DFT results

## trigonal CdGeTeO₆ (space group P312, #149)
PBEsol results
static relative permittivity: 11

## monoclinic LiBi₄Sb₃O₁₄ (space group C2/c, #15)
r²SCAN results
static relative permittivity: 30

## tetragonal K₂UO₄ (space group I4/mmm, #139), +2% biaxial strain parallel to (100)
PBEsol results
static relative permittivity: 14

## c-BN
LDA results
static relative permittivity: 7
lab value: static permittivity = 7.1 (cubic, 300 K, IR reflectivity)